O$_{4}$PtSi$_{2}$ (space group P2$_{1}$/c, monoclinic) / r2SCAN+rVV10 / average Si-site bond length (2 nearest neighbors) 1.761 Å
ordered Cs$_{2}$Cd$_{0.5}$Zn$_{0.5}$Si (space group C2/m, monoclinic) / r2SCAN meta-GGA / average Si-site bond length (2 nearest neighbors) 2.448 Å
Ag$_{2}$HgS$_{2}$SiTe$_{2}$ (space group C2, monoclinic) / r2SCAN meta-GGA / average Si-site bond length (2 nearest neighbors) 2.126 Å
H$_{22}$N$_{2}$O$_{6}$P$_{2}$Si$_{6}$ (space group P2$_{1}$/c, monoclinic) / r2SCAN+D3(BJ) / average Si-site bond length (2 nearest neighbors) 1.482 Å